With DFT-HSE06, we obtain for a substitutional Zr impurity at the In site (Zr<sub>In</sub>) (next to 2 S and 2 Se) in In<sub>5</sub>AgS<sub>4</sub>Se<sub>4</sub> (space group P-42m) (site fraction 1/10) a calculated gap between filled and empty levels of 0.000 eV. Calculations on a substitutional Bi impurity at the Sb site (Bi<sub>Sb</sub>) in AuLaSb (space group P6<sub>3</sub>/mmc) (site fraction 1/12) with DFT-PBEsol yield a calculated gap between filled and empty levels of 0.000 eV. Calculations on neutral antisite Au on the Cr sublattice (Au<sub>Cr</sub>) in Cr<sub>4</sub>InAuS<sub>8</sub> (space group F-43m) (supercell of 28 atoms) with DFT-HSE06 (remark: doubtful: the moment doesn't fit the electron count, so bands are partly filled on this k-mesh) yield a calculated gap between filled and empty levels of 0.000 eV, a net spin moment of the cell of 19.5 μB and a largest spin moment on one atom of 3.083 μB. Calculations on F substituting for O (site 1 of 2) in CaNi4O8 (space group R-3m) (1 in 16) with DFT-r2SCAN yield a calculated gap between filled and empty levels of 0.000 eV.